Computed values

RbICl2 (space group P63/mmc) / r2SCAN+SOC / hole effective mass (harmonic mean over directions) 2.163 m_e
ordered SrNiRuSi1.5Ge0.5 (space group C2), +0.75% biaxial strain in the (001) plane / PET-OMat-S (machine-learned potential) / lowest zone-center optical phonon frequency (negative if imaginary) 102.5 cm-1
ZrSiC2 (space group P3m1) / PBEsol / lowest zone-center optical phonon frequency (negative if imaginary) 166.4 cm-1
HfTiNb8 (space group Cmmm) / HSE06 / average volume per atom 18 Å^3/atom
InAl3N2PAs (space group Pmm2) / r²SCAN / theoretical density 4.159 g cm⁻³ / nearest-neighbor distance averaged over all atoms 2.095 angstrom / a-axis lattice constant 3.503 angstrom / lattice parameter b 7.336 angstrom / unit-cell edge length c 5.122 angstrom / mean bond length at the In site for 2-fold coordination 2.310 angstrom
Al2TeS2 (space group Cc) / r2SCAN+D3(BJ) (remark: doubtful: it includes the strain energy of another functional's geometry) / mixing energy relative to Al2Te3 and Al2S3 in the Cc structure 48.76 meV atom⁻¹
GaYCu2Se4 (space group I-42m) / HSEsol / calculated electronic band gap 2.1 eV
Fe3CrZr2 (space group R-3m) / r²SCAN (remark: not the ground state; doubtful) / total magnetic moment per atom 0.6 μB/atom
Pd2HfMg (space group Fm-3m) / HSE06 / average volume per atom 17 Å^3/atom
YHfP2 (space group R-3m) / r²SCAN / calculated electronic band gap 0.0 eV
Ca2SnSe3 (space group Immm) / r²SCAN / average high-frequency dielectric constant 8.981 / isotropically averaged refractive index n(λ → ∞) 2.997
ordered Sc0.5Al0.5N (space group P3m1), at 5 GPa / GLLB-SC / calculated electronic band gap 5.6 eV
β-As2Te3 (space group R-3m), +0.8% biaxial strain in the (0001) plane / r2SCAN+D3(BJ) / calculated electronic band gap 0.2 eV; vs expt.: unstrained As2Te3 (C2/m): band gap 1.0 eV (298 K)
Ir5Fe (space group Cmmm) / PBEsol / v_t (polycrystal) 3.198 km/s / θ_D from elastic constants 442.0 K
ordered ZnS0.25Se0.5Te0.25 (space group P-4m2) / PET-OMat-S (machine-learned potential) / average volume per atom 24 Å^3/atom
Cd2HgZnS4 (space group Amm2) / Stillinger-Weber (force field) (remark: without LO-TO splitting) / ω_max(Γ) 422 cm-1
AlGaAu2Ca (space group I-4m2) / r²SCAN / ρ_ph(300 K) in the ab plane 15.13 uOhm cm / c-axis resistivity due to electron-phonon scattering at room temperature 24.38 uOhm cm / electron-phonon coupling parameter 0.641 / mean free path of electrons at room temperature 6.520 nm
SnInAu2 (space group Pm) / MACE-MPA-0 (machine-learned potential) (remark: without LO-TO splitting) / ω_max(Γ) 119 cm-1
Pd2Si (space group P-62m) / HSE06 (remark: without LO-TO splitting) / ω_max(Γ) 356 cm-1
AlTi (space group P21/m) / LDA / D(E) averaged from about 0.2 eV below to about 0.2 eV above E_F 1.038 states/eV per atom
KRbH2F4 (space group I422), at 2 GPa / HSE06 / calculated E_g^dir 9.299 eV
MgBi2Te4 (space group R-3m) / rVV10 / lowest zone-center optical phonon frequency (negative if imaginary) 28.61 cm-1
Au2Ga2Se3Te (space group R3m) / r2SCAN+D3(BJ) / D(E) averaged from about 0.2 eV below to about 0.2 eV above E_F 0.342 states/eV per atom
ordered KBa0.5Sr0.5I3 (space group R3), -1.5% biaxial strain in the (0001) plane / r²SCAN / strain component in the direction normal to (0001) 2.099 %